Simulation summary

[PBEsol on rescaled r²SCAN geometries] Ta (Im-3m), free-standing 0.49 nm diameter [111] nanowire, 3 atoms per repeat (remark: this method missed its lab check on elements' work functions): work function = 4.13 eV
[rev-vdW-DF2] layer of adsorbed CH3 on Si-terminated TiSi(210) (lattice parameters b < c < a), lateral cell area: 0.97 nm² (remark: a forced packing, past saturation): electron work function at a surface coverage of 13.3 nm⁻² = 3.80 eV, mean atoms-in-molecules (Bader) net charge per adsorbate at 13.3 per square nanometre = -0.58 e
[PBEsol on rescaled r²SCAN geometries] rhodium (Rh) (Fm-3m), freestanding (111) thin film (t = 0.66 nm), slab of 3 atomic layers, ordered H adlayer (8 atoms/nm²) on the top surface (remark: this method missed its lab check on elements' work functions): work function Φ averaged over both faces = 5.18 eV
[PBEsol on rescaled r²SCAN geometries] tantalum nitride (TaN) (P-6m2), freestanding (11-20) thin film (t = 1.76 nm), 12 monolayers (remark: this method missed its lab check on elements' work functions): work function = 4.42 eV